MoO₃S₆W₂ in Cmmm | PET-OMAD-S (machine-learned potential) (remark: doubtful: the cell and its end members may not have kept one structure) | ΔE_mix vs. Cmmm W₂MoO₉ and Cmmm W₂MoS₉: -2.883 meV atom⁻¹